{"compound": "Lu₂Si₂O₇", "space_group": "P4₁2₁2", "method": "HSE06 hybrid DFT", "magnetic moment [μB per atom]": 0.00}
{"compound": "Ba₄InSnSb₂O₁₂", "space_group": "R3̄m", "method": "DFT (PBEsol)", "magnetic moment [μB per atom]": 0.00}
{"compound": "ZrSiSe", "space_group": "P4/nmm", "method": "r2SCAN meta-GGA", "magnetic moment [μB per atom]": 0.00}
{"compound": "Ca6CeO8", "space_group": "Fm-3m", "method": "HSE06 hybrid DFT", "magnetic moment [μB per atom]": 0.00}